According to r²SCAN+rVV10, monoclinic TiTe3 in P21/m has a formation energy of -0.6 eV per atom.

At the r²SCAN+rVV10 level, tetragonal Cs2BaSnTe4 in I-42m shows a formation energy of -1.2 eV per atom.

According to r²SCAN+rVV10, monoclinic CaHgCl4 in P21/c has a formation energy of -1.8 eV per atom.

At the r²SCAN level, monoclinic SnWO4 in Cc shows a formation energy of -2.0 eV per atom. Measurements on SnWO4 (phase not stated) find a formation enthalpy of -1163 kJ/mol (298 K).

According to PBE, HfNbCN in P4/mmm has a formation energy of -1.1 eV per atom.

According to r²SCAN, perovskite PrCoO3 in Pnma has a formation energy of -2.5 eV per atom.

According to r²SCAN+rVV10, SnGeCl2F2 in P21 has a formation energy of -1.7 eV per atom.

According to r²SCAN, tetragonal Zr5Ag4 in I4/mmm has a formation energy of -0.1 eV per atom.

At the r²SCAN+rVV10 level, cubic La4OTe4 in P-43m shows a formation energy of -2.2 eV per atom.

At the r²SCAN level, rhombohedral Sn3SF4 in R3 shows a formation energy of -1.8 eV per atom.

According to r²SCAN+rVV10, triclinic KNaSb2S4 in P-1 has a formation energy of -0.8 eV per atom.

According to r²SCAN+rVV10, rhombohedral Zr2PTe2 in R-3m has a formation energy of -1.3 eV per atom.

According to r²SCAN, rhombohedral Ti2NiBe3 in R-3m has a formation energy of -0.3 eV per atom.

At the r²SCAN level, orthorhombic ZnSnS2 in Pbcn shows a formation energy of -0.7 eV per atom.

According to r²SCAN, cubic perovskite KCaH3 has a formation energy of -0.5 eV per atom.

According to vdW-DF-cx, α-GeSe in Pnma has a formation energy of -0.2 eV per atom. When GeSe (Pnma) is measured, the formation enthalpy is -50.3 kJ/mol (298.15 K, fluorine combustion calorimetry).

According to r²SCAN+rVV10, trigonal LiZrSe2 in P-3m1 has a formation energy of -1.6 eV per atom.

At the r²SCAN level, monoclinic Mn3As4 in C2/m shows a formation energy of -0.3 eV per atom.

At the PBE level, hexagonal BaAuSi in P-6m2 shows a formation energy of -0.6 eV per atom.

At the r²SCAN level, monoclinic V6C5 in C2/m shows a formation energy of -0.7 eV per atom.

According to r²SCAN+rVV10, Ruddlesden-Popper Ba2SnO4 in I4/mmm has a formation energy of -2.7 eV per atom.

According to r²SCAN, Zr3Re3Si2P in P-62m has a formation energy of -0.9 eV per atom.

At the r²SCAN level, tetragonal LiPdH in P4/mmm shows a formation energy of -0.4 eV per atom.

At the r²SCAN level, KInMo2O8 in P-3m1 (no spin) shows a formation energy of -2.1 eV per atom.